{"compound": "ordered Mg₀.₇₅Zn₀.₂₅O", "space_group": "C2/m", "system": "C2/m-ordered, unlike-pair fraction 46%", "method": "RPBE", "total energy with respect to the C2/m configuration with 42% unlike-atom pairs [meV atom⁻¹]": -0.512}